Simulation summary

| Compound | Space group | System | Method | Remark | Result |
|---|---|---|---|---|---|
| HfZr<sub>2</sub>SiC<sub>4</sub> | P3m1 | -1.5% biaxial strain in the (11-20) plane | GGA-PBEsol | - | E<sub>strained</sub> − E<sub>unstrained</sub> 4.990 meV/atom; average in-plane stress (tensile positive) -3.530 GPa |
| Gd<sub>2</sub>MnCo<sub>2</sub> | Immm | - | r²SCAN | without LO-TO splitting | ω<sub>max</sub>(Γ) 186 1/cm |